First-principles data

Within r2SCAN+rVV10 with HSE06 band edges, a native oxygen interstitial in CuAsO<sub>4</sub> [C2/m, No. 12] (assuming phase equilibrium with the bulk decomposition products) is found to have a defect formation energy at mid-gap of 1.37 eV.
Within HSE06, RbVF<sub>4</sub>·2H<sub>2</sub>O (10-1) [C2/c, No. 15] (outermost layer H, subsurface FHO, from the bulk band edges) is found to have an IP of 5.60 eV.
Within HSE06, antisite nitrogen on the silicon sublattice in BaSi<sub>7</sub>N<sub>10</sub> [Pc, No. 7] (position 2a, x/a = 0.42, y/b = 0.03, z/c = 0.34) (remark: further charges may be stable) is found to have a (+/-) thermodynamic transition level above the valence band edge of 1.43 eV, a (+/-) thermodynamic transition level below the conduction band edge of 3.84 eV, a (-/2-) thermodynamic transition level above the valence band edge of 3.28 eV, a (-/2-) thermodynamic transition level below the conduction band edge of 2.00 eV, a (2-/3-) thermodynamic transition level above the valence band edge of 3.83 eV and a (2-/3-) thermodynamic transition level below the conduction band edge of 1.45 eV.
A random alloy of Co<sub>21</sub>GaTiB<sub>6</sub> [Fm-3m, No. 225] was studied in r2SCAN, where its average Co–Ga nearest-neighbor distance equals 2.38 Å and its average Co–Ti nearest-neighbor distance equals 2.39 Å.
Nitrogen incorporated on the oxygen sublattice complexed with hafnium incorporated on the yttrium sublattice in cubic yttrium(III) oxide was studied in r2SCAN, where its lowest energy found at a separation of 4.97 Å relative to the nearest-neighbor pair (charge state 0) equals 0.45 eV and its lowest energy found at a separation of 5.23 Å relative to the nearest-neighbor pair (charge state 0) equals 0.41 eV.
The (110) surface of BaPt2 [Fd-3m] (ending in Pt over BaPt) was studied in r2SCAN, where its electron work function equals 3.94 eV.
Within r2SCAN, hcp rhenium (10-10) [P6<sub>3</sub>/mmc, No. 194] (outermost layer Re, subsurface Re) is found to have an isotropic surface stress f (tensile positive) of 4.8 N/m.
Cl on O's site in C9H5CrNO4 [P21/c] (site 4e at 0.45 0.62 0.05, in equilibrium with the phases into which the crystal would decompose) was studied in r2SCAN+rVV10 with HSE06 band edges, where its defect formation energy at mid-gap equals 2.32 eV.
Within r2SCAN+rVV10, Ag<sub>2</sub>CdGeTeSe<sub>3</sub> (110) [Cm, No. 8] (outermost layer half a plane of Cd, subsurface Te and, on the other side, outermost layer half a plane of Cd, subsurface Se) is found to have a mean surface energy γ of 0.44 J m⁻² and a tensile surface stress averaged over both faces and all in-plane directions of 0.1 N/m.
mullite-type LaMn<sub>2</sub>O<sub>5</sub> (010) (outermost layer 2 O, subsurface La) was studied in r2SCAN+U, where its on-site magnetic moment μ of the outermost Mn atoms equals 2.38 μ_B.
Boron incorporated on the silicon sublattice in 3C-carborundum [F-43m, No. 216] (in the growth limit that most favours this defect) was studied in r2SCAN with HSE06 band edges, where its defect formation energy at mid-gap equals 1.92 eV.
A dilute Sr solute in Zr<sub>5</sub>Sb<sub>3</sub>S [P6<sub>3</sub>/mcm, No. 193] was studied in r2SCAN (remark: it replaces Zr; with a chemical potential of -0.96 eV for the replaced atom), where its solution enthalpy referenced to the pure solute element equals -0.53 eV.
Zn<sub>i</sub> migration in cadmium(II) telluride (CdTe) [F-43m, No. 216] (zinc-blende, q=+2) was studied in r2SCAN, where its migration energy (E<sub>m</sub>) for three-dimensional transport equals 0.73 eV.
Within r2SCAN, a neutral W vacancy in Y3WB7 [Cmcm] (W-rich) is found to have an unrelaxed defect formation energy of 5.01 eV.
BeZnSi<sub>2</sub>As<sub>4</sub> (001) [I-4, No. 82] (outermost layer half a plane of As, subsurface ZnSi, from the bulk band edges) was studied in HSE06, where its IP equals 5.67 eV.
A vacant cadmium site in chalcopyrite cadmium germanium diarsenide [I-42d, No. 122] was studied in r2SCAN+rVV10 with HSE06 band edges, where its (0/-) thermodynamic transition level above the valence band edge equals 0.01 eV, its (0/-) thermodynamic transition level below the conduction band edge equals 0.51 eV, its (-/2-) thermodynamic transition level above the valence band edge equals 0.05 eV and its (-/2-) thermodynamic transition level below the conduction band edge equals 0.47 eV.
Within r2SCAN, the (101) surface of BaSrCu2S2F2 [P4mm] (ending in Ba over Cu and, on the other side, ending in Sr over F) is found to have a mean surface energy γ of 0.67 J m⁻² and a tensile surface stress averaged over both faces and all in-plane directions of 0.2 N/m.
A vacant silicon site in K2NiF4-type calcium orthosilicate was studied in r2SCAN with HSE06 band edges, where its (3-/4-) thermodynamic transition level above the valence band edge equals 2.58 eV and its (3-/4-) thermodynamic transition level below the conduction band edge equals 3.54 eV.
Within r2SCAN with HSE06 band edges, the hydrogen interstitial in zinc selenite (ZnSeO<sub>3</sub>) [Pnma, No. 62] is found to have a PL band width W(300 K) for hole capture by the 0 state of 0.73 eV.
Antisite silver on the mercury sublattice in AgHg<sub>2</sub>AlTe<sub>4</sub> [I-42m, No. 121] was studied in r2SCAN+rVV10 with HSE06 band edges, where its (0/-) thermodynamic transition level above the valence band edge equals 0.05 eV and its (0/-) thermodynamic transition level below the conduction band edge equals 0.92 eV.
Within r2SCAN, LaCuZn<sub>2</sub> (010) [Cmcm, No. 63] (outermost layer La, subsurface 2 Zn) is found to have an isotropic surface stress f (tensile positive) of 1.4 N/m.
Within r2SCAN with HSE06 band edges, a vacant tin site in ordered ZnSn<sub>0.5</sub>Si<sub>0.5</sub>P<sub>2</sub> [I-4, No. 82] (remark: further charges may be stable) is found to have a N<sub>unpaired</sub> (q = +2) of 0.00, a N<sub>unpaired</sub> (q = +1) of 1, a N<sub>unpaired</sub> (q = 0) of 0.00, a N<sub>unpaired</sub> (q = -3) of 1 and a N<sub>unpaired</sub> (q = -4) of 0.00.
Within HSE06, aluminum incorporated on the zinc sublattice in ordered Mg<sub>0.4</sub>Cd<sub>0.2</sub>Zn<sub>0.4</sub>Te [I-4m2, No. 119] (remark: further charges may be stable) is found to have a (+/-) thermodynamic transition level above the valence band edge of 2.28 eV and a (+/-) thermodynamic transition level below the conduction band edge of 0.04 eV.
Within r2SCAN, a neutral vacant gold site in Ni<sub>2</sub>Cu<sub>8</sub>Au [C2/m, No. 12] (under gold-rich conditions) is found to have a ΔE<sub>f</sub> of 1.26 eV.
Antimony incorporated on the lead sublattice in octalithium plumbate (Li<sub>8</sub>PbO<sub>6</sub>) [R-3, No. 148] (in the growth limit that most favours this defect) was studied in r2SCAN with HSE06 band edges (remark: further charges may be stable), where its defect formation energy at mid-gap equals -0.14 eV.
Within HSE06, MnSeS [C2/m] is found to have a calculated band gap of the monolayer of 0.09 eV.
N migration by the interstitial mechanism in ZnO [P63mc] (wurtzite, charge +1, unpaired electrons: 2) was studied in r2SCAN, where its migration energy (E<sub>m</sub>) for three-dimensional transport equals 2.77 eV.
Within r2SCAN, AgPtGaO<sub>4</sub> (101) [Imma, No. 74] (outermost layer half a plane of Ga, subsurface Ag, from the bulk band edges) is found to have an IP of 5.53 eV.
A dilute Cu solute in Li<sub>15</sub>Pd<sub>4</sub> [I-43d, No. 220] was studied in r2SCAN (remark: it replaces Li; with a chemical potential of -0.05 eV for the replaced atom), where its solution enthalpy referenced to the pure solute element equals 0.14 eV.
Within r2SCAN, orthorhombic perovskite samarium nickel oxide (121) (outermost layer O, subsurface 4 O and 2 Sm) is found to have an isotropic surface stress f (tensile positive) of 0.3 N/m.
Te on Br's site in Cu3P4S3Br3 [Pnma] (site 8d at 0.2 0.05 0.84) was studied in HSE06, where its (0/-) thermodynamic transition level above the valence band edge equals 1.37 eV and its (0/-) thermodynamic transition level below the conduction band edge equals 1.34 eV.
MgGe<sub>2</sub>O<sub>5</sub> (100) [C2/c, No. 15] (outermost layer O, subsurface O and MgGe<sub>2</sub>O) was studied in r2SCAN, where its offset of occupied surface levels above the VB edge equals 0.28 eV, its depth of empty surface states below the conduction band minimum equals 0.15 eV and its isotropic surface stress f (tensile positive) equals 3.7 N/m.